First-principles data

Formula; Space group; Theory; Result
FeV(BO3)2; P21/c, No. 14; r2SCAN+U; "calculated density 4.14 g/cm³; decomposition energy ΔE_d (compound minus competing phases) 2 meV atom⁻¹"
Hf2GeO2; P-1; r2SCAN; "calculated density 9.60 g/cm³; decomposition energy ΔE_d (compound minus competing phases) 50 meV atom⁻¹; E_coh per atom 6.96 eV per atom; total density of states (TDOS) at E_F 0.07 per eV per atom"
lutetium zirconium oxide Lu2ZrO5; Cmcm, No. 63; r2SCAN; "calculated density 7.24 g/cm³; decomposition energy ΔE_d (compound minus competing phases) 37 meV atom⁻¹; E_coh per atom 7.36 eV per atom"
Zr4BN3; Pm-3m, No. 221; r2SCAN; "calculated density 6.87 g/cm³; decomposition energy ΔE_d (compound minus competing phases) 21 meV atom⁻¹; E_coh per atom 7.08 eV per atom; total density of states (TDOS) at E_F 0.30 per eV per atom"